First-principles data

DFT-PBEsol gives barium manganese oxide (BaMnO2) [#63] a calculated band gap Eg of 0.00 eV. DSH gives 15R-ZnS [R3m] a calculated band gap Eg of 4.06 eV. When ZnS (phase not stated) is measured, the band gap is 3.6 eV (bulk).